Simulation summary

diamond cubic Si (No. 227), H interstitial, ground-state structure at each charge state q by HSE06 hybrid DFT → ΔV_rel (q = -1, EF = EV) 0.2 Å^3, relaxation volume (charge state -1, electron reservoir at the CBM) 3.1 Å^3, gradient of formation energy against tensile biaxial strain, (001) plane, charge -1, p-type limit (EF at VBM) -2 meV/%, minimum ∂E_form/∂ε over orientations, uniaxial tension along [110] with lateral relaxation, charge state -1, Fermi level at Ev -8 meV/%, strain coefficient of the formation energy (tension positive) for uniaxial loading along [110] with free lateral relaxation, most positive over orientations, charge -1, Fermi level at EV 7 meV/%
Rh (No. 225), free-standing 1.21 nm thick (110) film, 9-atomic-layer slab, ordered Cl adsorption on the top side at a coverage of 9.8 × 10¹⁴ atoms/cm² by r2SCAN meta-GGA (remark: magnetic here, unlike the bulk, perhaps spuriously; functionals differ widely on its moments) → max. site magnetic moment 0.76 μB, lowest site magnetic moment (largest moment taken as positive) -0.06 μB, Σμ_i over all atoms in the 10-atom cell 1.11 μB